{"formula": "methylated amorphous SiO2 with 2.8 Si-CH3/nm² and 1.4 OH/nm² (model of SiOCH)", "case": "(1-ethyl-1,4-cyclohexadiene)(ethylbenzene)ruthenium adsorbed on a full inhibitor layer of bis(dimethylamino)dimethylsilane (bound by SiMe2(NMe2)2 + H* → SiC4H12N* + C2H7N; 0.7 per nm²), supercell area of 1.45 nm²", "xc": "r²SCAN+rVV10", "remark": "not checked against measurements; one patch of a glass that a learned potential made; the slab may have a lower form", "molecular E_ads, negative for exothermic adsorption [eV]": -0.72}